First-principles data

| Crystal | Symmetry | Case | Functional | Remark | Result |
|---|---|---|---|---|---|
| Si | Fd-3m | Ru on Si's site at the Frank partial of interstitial type, Burgers vector 1/3⟨111⟩, line along ⟨110⟩, fault plane (111), core structure: 5/7 ring, with every atom fourfold, one defect per 15.4 Å of line | HSE06 on r2SCAN geometries | the same calculation in r2SCAN missed its lab check | binding energy to the dislocation in charge state 0 (positive = attractive) 1.18 eV |
| hexagonal GaN | No. 186 | Y_Ga at a c-type screw threading dislocation, screw dislocation, b = [0001], line parallel to b, lowest-energy core configuration found, 1 defect per 10.4 Å of dislocation length | HSE06 on r2SCAN geometries | the same calculation in r2SCAN missed its lab check in Si | binding energy to the dislocation in charge state 0 (positive = attractive) 1.54 eV |
| cubic GaSb | No. 216 | sulfur on the antimony sublattice at the Ga-core 30° Shockley partial dislocation, Burgers vector 1/6⟨112⟩, line along ⟨110⟩, glide plane (111), core structure: glide set, with its core atoms paired along the line, one defect per 17.3 Å of line | HSE06 on r2SCAN geometries | the same calculation in r2SCAN missed its lab check in Si; includes the potential of a charged line, which depends on the cell; an electronic state is unsure | binding energy to the dislocation in charge state +1 (positive = attractive) 0.50 eV |
| cubic InP | No. 216 | arsenic on the indium sublattice at the P-core 90° Shockley partial dislocation, Burgers vector 1/6⟨112⟩, line along ⟨110⟩, glide plane (111), core structure: glide set, with the double-period reconstruction, one defect per 16.7 Å of line | HSE06 on r2SCAN geometries | the same calculation in r2SCAN missed its lab check in Si | dislocation binding energy for a Fermi level 0.55 eV above the valence band maximum, positive if attractive 0.79 eV; dislocation binding energy for a Fermi level 1.35 eV above the valence band maximum, positive if attractive 1.78 eV |